Q: What does HSE give for monoclinic Mg3NCl2I (space group Pm)?
A: The electron effective mass is 0.32 mₑ.

Q: What does r²SCAN0 give for rhombohedral NbAu3SeTe3 (space group R3m)?
A: The cell volume per atom is 29.9 Å³/atom.

Task: estimate the HSE result for orthorhombic RuMo2Nb (space group Ama2).
Answer: cell volume per atom 15.6 Å³/atom

Q: What does LAK give for tetragonal ordered In0.5Al0.5P (space group I-42d) (+3% biaxial strain in the (001) plane)?
A: The elastic strain energy is 15.38 meV/atom and the mean in-plane stress (negative in compression) is 3.444 GPa.

Task: estimate the GGA-PBEsol result for tetragonal Ni8Ru (space group I4/mmm).
Answer: isotropic aggregate V_S 3.347 km s⁻¹ and Debye temperature derived from elastic moduli 503.9 K

Task: estimate the GGA-PBEsol result for Cs2KCo3Se6 (space group C2/m) (+2.4% biaxial strain in the (100) plane).
Answer: calculated E_g 0.41 eV

Q: What does HSE give for cubic Cu3Ti (space group Fm-3m)?
A: The single-crystal elastic constant C13 is 135.1 GPa, the single-crystal elastic constant C33 is 150.8 GPa, the single-crystal elastic constant C44 is 83.67 GPa and the Poisson's ratio (Voigt–Reuss–Hill average) is 0.384.

Q: What does optB88-vdW give for tetragonal HfScY (space group I4mm)?
A: The formation energy is 0.09 eV atom⁻¹.

Task: estimate the vdW-DF-cx result for monoclinic ordered SbSeI0.5Cl0.5 (space group C2/m).
Answer: electron effective mass 0.26 mₑ

Task: estimate the PET-OMat-S (machine-learned potential) result for orthorhombic ordered Ba0.5Ca0.5VNiSb2 (space group C222).
Answer: bulk modulus 51 GPa

Task: estimate the vdW-DF2 result for YIn (space group Pm-3m) (on the lattice of YAg).
Answer: density of electronic states g(E) within roughly 0.2 eV on either side of the Fermi level 0.498 states/eV per atom and average electron speed at the Fermi level 3.946 10⁵ m/s

Q: What does GGA-PBEsol give for orthorhombic GaInNSb (space group Pmn2_1)?
A: The cell volume per atom is 20.9 Å³/atom.